Task: estimate the the free ion's multiplets result for tetragonal SmMo$_{2}$Si$_{2}$C (P4/mmm, tetragonal).
Answer: free f ion's effective moment at 300 K 1.6 μB